Within SOGGA, Sc3Ru4Si [P4/mmm] is found to have an average DOS within approximately ±0.4 eV of the Fermi level of 0.777 states/eV per atom.
Mo substituting for Ca in dicalcium stannate [Pbam] (1 in 8) was studied in DFT-r2SCAN, where its length of lattice vector a equals 5.733 angstrom, its b equals 9.747 angstrom, its unit-cell edge length c equals 3.272 angstrom and its volume change per atom equals 0.305 %.
YRuZn₂(100) surface [I4/mmm] (8.0 Å film) was studied in DFT-r2SCAN, where its workfunction equals 3.63 eV.
The (100) surface of Nb2Se [C2/m] (13.9 Å film) was studied in DFT-r2SCAN, where its average DOS within approximately ±0.2 eV of the Fermi level equals 0.465 states/eV per atom.
Within rVV10, the neutral S vacancy (site 5 of 5) in TiSn₃S₅Se₃ [P1] (24-atom cell) is found to have an average DOS within approximately ±0.4 eV of the Fermi level of 0.241 states/eV per atom.
Zr₂NbPd [P4/mmm] was studied in optB88-vdW, where its average DOS within approximately ±0.2 eV of the Fermi level equals 0.797 states/eV per atom and its average vF equals 3.634 10⁵ m/s.
SrCuGe(110) surface [I4₁md] (4.6 Å film) was studied in HSEsol (remark: doubtful: it includes the strain energy of another functional's geometry), where its surface formation energy equals 0.85 J/m2.
Within MS-PBEl, MoMnGaC [P6₃mc] is found to have an average DOS within approximately ±0.4 eV of the Fermi level of 0.429 states/eV per atom, a near-EF spin polarization of -39.98 % and a largest single-site spin moment (m_max) of 2.326 μ_B.